Computed values

ScSiGeNbO₈ [I4̄m2]
functional: LDA
incompressibility: 230 GPa

Cu₂ThSi₂ [P4/nmm]
functional: PBEsol
incompressibility: 141 GPa